DFT results

The (11-20) face of PbSnSTe (space group R3m) (film thickness 4.3 Å) was studied in HSE06, where its electron affinity χ equals 3.3 eV. The (100) face of HfTiO4 (space group P21) (film thickness 14.6 Å) was studied in AM05, where its electron affinity χ equals 4.8 eV. Within PBE, the (11-20) surface of Al2NP (space group R3m) (8.6 Å film) is found to have an electron affinity χ of 4.3 eV. A 2D slab of kawazulite (Bi2SeTe2) (2L) was studied in RPBE+D3(BJ), where its electron affinity χ equals 4.5 eV. The (11-20) face of Ca2Cl3Br (space group P-6m2) (film thickness 7.1 Å) was studied in PBEsol, where its electron affinity χ equals 2.1 eV. Within optB88-vdW, the (11-20) face of ZrSiC2 (space group R3m) (film thickness 8.2 Å) is found to have an electron affinity χ of 2.9 eV. A 2D slab of ZrGeTe4 (space group Cmc21) (2L) was studied in LDA, where its electron affinity χ equals 4.5 eV. A 2D slab of MgSn3O4 (space group Amm2) (2L) was studied in PBEsol+D3 (remark: doubtful), where its electron affinity χ equals 3.4 eV. The (110) face of vaesite (NiS2) (film thickness 3.9 Å) was studied in revPBE, where its electron affinity χ equals 5.2 eV. The (001) face of CdSb (space group Pbca) (film thickness 4.4 Å) was studied in r²SCAN, where its electron affinity χ equals 3.4 eV. Within PBEsol, a 2D slab of Sn2S3Se is found to have an electron affinity χ of 5.2 eV. Within HSE06, the (100) surface of B2Te5 (space group I4/m) (11.5 Å film) is found to have an electron affinity χ of 4.3 eV. The (010) face of Zn2SSe (space group Pmc21) (film thickness 20.5 Å) was studied in HSE06@PBE, where its electron affinity χ equals 3.8 eV. Within PBE+D3(BJ), a 2D slab of MgBrI (space group P3m1) (2L) (remark: doubtful) is found to have an electron affinity χ of 2.8 eV. Within rSCAN, the (11-20) face of SrGaSiH (space group P3m1) (film thickness 4.2 Å) is found to have an electron affinity χ of 3.2 eV. Within optB86b-vdW, a 2D slab of Ge2SSe (space group Pmc21) (3L) (remark: doubtful) is found to have an electron affinity χ of 3.6 eV.